{"formula": "HfZr₂Nb₂C₂N₃", "sg": "Imm2, orthorhombic", "xc": "GGA-PBEsol", "N(E) within ~0.2 eV of EF [states/eV per atom]": 0.317}
{"formula": "Mo₃Mn₃IrPt", "sg": "Pm, monoclinic", "case": "+4.5% biaxial strain in the (001) plane", "xc": "LDA", "N(E) within ~0.2 eV of EF [states/eV per atom]": 1.171, "elastic strain energy [meV per atom]": 76.82, "average in-plane normal stress (+ tensile, − compressive) [GPa]": 19.73}
{"formula": "rock-salt YSe", "sg": "Fm3̄m, cubic", "xc": "GGA-PBE", "N(E) within ~0.2 eV of EF [states/eV per atom]": 0.509, "mean magnitude of the group velocity on the Fermi surface [10⁵ m/s]": 8.343}
{"formula": "TaW₂Nb₂", "sg": "I4/mmm, tetragonal", "xc": "LDA", "N(E) within ~0.2 eV of EF [states/eV per atom]": 0.739}
{"formula": "TiSiTe", "case": "2D form, on the lattice of ZrSiTe", "xc": "r²SCAN", "N(E) within ~0.2 eV of EF [states/eV per atom]": 0.356}
{"formula": "Tl", "sg": "P6₃/mmc, hexagonal", "case": "+1% biaxial strain in the (0001) plane", "xc": "PW91", "N(E) within ~0.2 eV of EF [states/eV per atom]": 0.445, "mean magnitude of the group velocity on the Fermi surface [10⁵ m/s]": 10.50, "average in-plane normal stress (+ tensile, − compressive) [GPa]": 0.469}
{"formula": "PbSiBi2", "sg": "R3m", "case": "on the lattice of PbSiSb2", "xc": "rev-vdW-DF2", "N(E) within ~0.2 eV of EF [states/eV per atom]": 0.516, "mean magnitude of the group velocity on the Fermi surface [10⁵ m/s]": 5.939}
{"formula": "Ti2ZrS3Se3", "sg": "P3m1", "xc": "PBE+D3(BJ)", "N(E) within ~0.2 eV of EF [states/eV per atom]": 0.226}